{"compound": "ZrCl4 adsorbed on α-cristobalite SiO2(101) with 4.9 NH2 per nm²", "system": "coverage 0.61 per nm², intact", "method": "r²SCAN+rVV10", "remark": "the surface is metastable, as it has a lower form", "shortest bond from adsorbate Zr to surface O [Å]": 2.61, "shortest bond from adsorbate Zr to surface N [Å]": 2.38, "shortest hydrogen bond (N-H···Cl, from the surface's H to the acceptor) [Å]": 2.60, "largest change in Zr-Cl bond length on adsorption [Å]": 0.090}